Crystal; Symmetry; System; Functional; Result; observed
Ti2TaNbRu4; R-3m; Nb_Ru^{0} (next to 1 Nb, 3 Ta and 4 Ti), 32-atom host supercell, chemical potentials taken from the elemental phases; DFT-PBEsol; formation energy -0.07 eV; -
CuAu-ordered Ga2AsP; -; -; DFT-PBEsol; elastic Debye temperature 378.1 K; -
BAs; P63/mmc; sheet, 4 layers; DFT-HSE06; theoretical band gap 0.38 eV; bulk BAs (F-43m): band gap = 1.8 eV (approximate value)
kotulskite (palladium monotelluride); -; v_Pd^{0}, 32 atoms per supercell; DFT-PBEsol; density of states within about 0.4 eV of the Fermi level 0.511 states/eV per atom; -